rhombohedral CaCu₄P₂ (R-3m) (ε_biax = +1% in the (0001) plane, all other strains zero) was studied in HSE06, where its frequency of the lowest Γ-point optical mode (negative values denote imaginary frequencies) equals 71.06 cm⁻¹.
Within HSE06, monoclinic SnZn₃Se₂STe (Cm) is found to have a frequency of the lowest Γ-point optical mode (negative values denote imaginary frequencies) of 62.64 cm⁻¹.
Within PET-OMat-S (machine-learned potential), tetragonal V₂Pb (I4/mmm) is found to have a frequency of the lowest Γ-point optical mode (negative values denote imaginary frequencies) of 135.0 cm⁻¹.
TiCoPtGa (I-4m2) (at 8 GPa) was studied in HSE06, where its frequency of the lowest Γ-point optical mode (negative values denote imaginary frequencies) equals 154.3 cm⁻¹.
monoclinic ZrSeS₄ (P2/m) was studied in optB88-vdW, where its frequency of the lowest Γ-point optical mode (negative values denote imaginary frequencies) equals -34.20 cm⁻¹.
orthorhombic InAl₂P₃ (Immm) was studied in PET-OMAD-S (machine-learned potential), where its frequency of the lowest Γ-point optical mode (negative values denote imaginary frequencies) equals 72.68 cm⁻¹.
orthorhombic Sn₂C₃Si₃ (Cmm2) was studied in GGA-PBEsol, where its frequency of the lowest Γ-point optical mode (negative values denote imaginary frequencies) equals -137.2 cm⁻¹.
trigonal BaLuO₆I (P312) was studied in r²SCAN, where its frequency of the lowest Γ-point optical mode (negative values denote imaginary frequencies) equals 68.23 cm⁻¹.
Within GGA-PBEsol, matlockite-type BaFCl (P4/nmm) is found to have a frequency of the lowest Γ-point optical mode (negative values denote imaginary frequencies) of 80.25 cm⁻¹, an average electronic part of the relative permittivity of 3.068, an orientationally averaged refractive index in the long-wavelength limit of 1.752 and a birefringence Δn (n_e − n_o) of -0.012. Measurements on BaFCl (P4/nmm) find a refractive index of 1.64 (tetragonal, at 589 nm, single index listed).
tetragonal K₂MoOF₅ (I4mm) was studied in GGA-PBEsol, where its frequency of the lowest Γ-point optical mode (negative values denote imaginary frequencies) equals -61.22 cm⁻¹.
orthorhombic Rb₂LiBi (Cmcm) ((001) biaxial strain, ε = +1%) was studied in HSE06, where its frequency of the lowest Γ-point optical mode (negative values denote imaginary frequencies) equals 39.40 cm⁻¹.
Within PET-OMat-S (machine-learned potential), trigonal BeCd₅Se₂Te₄ (P3m1) is found to have a frequency of the lowest Γ-point optical mode (negative values denote imaginary frequencies) of 20.91 cm⁻¹, a mean phonon thermal conductivity κ_ph at a temperature of 300 K of 2.412 W/m·K, a lattice contribution to the thermal conductivity normal to the c axis at 300 K of 2.450 W/m·K, a c-axis lattice thermal conductivity at 300 K of 2.335 W/m·K and a mean phonon thermal conductivity κ_ph at 300 K, excluding phonon-isotope scattering of 2.446 W/m·K.
Within PET-OMat-S (machine-learned potential), Hf4GaPbAs6 (I-42m) is found to have a frequency of the lowest Γ-point optical mode (negative values denote imaginary frequencies) of 52.05 cm⁻¹.
triclinic H₂AlBr₅ (P1) was studied in rVV10, where its frequency of the lowest Γ-point optical mode (negative values denote imaginary frequencies) equals 35.00 cm⁻¹.
Within LDA, orthorhombic Sc₂AlN₃ (Pmmm) is found to have a frequency of the lowest Γ-point optical mode (negative values denote imaginary frequencies) of 142.7 cm⁻¹.
Within r²SCAN, cubic TaIrSi (F-43m) (uniaxial [111] strain of -1.5%) is found to have a frequency of the lowest Γ-point optical mode (negative values denote imaginary frequencies) of 201.7 cm⁻¹.
hexagonal RbAlPH (P6₃mc) ((0001) biaxial strain, ε = +3%) was studied in LDA, where its frequency of the lowest Γ-point optical mode (negative values denote imaginary frequencies) equals 66.38 cm⁻¹.
monoclinic Cd₃Zn₂Se₄Te (Cm) (at p = 4 GPa) was studied in r²SCAN, where its frequency of the lowest Γ-point optical mode (negative values denote imaginary frequencies) equals 30.40 cm⁻¹.
Within PET-OMAD-S (machine-learned potential), tetragonal Sn₃Si₇ (I-4m2) (at p = 0.5 GPa) is found to have a frequency of the lowest Γ-point optical mode (negative values denote imaginary frequencies) of 31.92 cm⁻¹.
Within PET-MAD-S 1.6+D3(BJ) (machine-learned potential), trigonal InGaSe₂ (P3m1) is found to have a frequency of the lowest Γ-point optical mode (negative values denote imaginary frequencies) of 19.30 cm⁻¹.
trigonal Zn₈Se₅Te₃ (P3m1) was studied in GGA-PBEsol, where its frequency of the lowest Γ-point optical mode (negative values denote imaginary frequencies) equals 22.14 cm⁻¹, its mean phonon thermal conductivity κ_ph at a temperature of 300 K equals 8.657 W/m·K, its lattice contribution to the thermal conductivity normal to the c axis at 300 K equals 9.606 W/m·K, its c-axis lattice thermal conductivity at 300 K equals 6.760 W/m·K and its mean phonon thermal conductivity κ_ph at 300 K, excluding phonon-isotope scattering equals 8.989 W/m·K.
Within HSE06, B4PAsSb2 (R3m) is found to have a frequency of the lowest Γ-point optical mode (negative values denote imaginary frequencies) of 84.12 cm⁻¹.
cubic AlTaO₄ (F-43m) was studied in GGA-PBEsol, where its frequency of the lowest Γ-point optical mode (negative values denote imaginary frequencies) equals 47.14 cm⁻¹.
Zn8S6TeSe (Pm) was studied in Stillinger-Weber (force field), where its frequency of the lowest Γ-point optical mode (negative values denote imaginary frequencies) equals 82.74 cm⁻¹.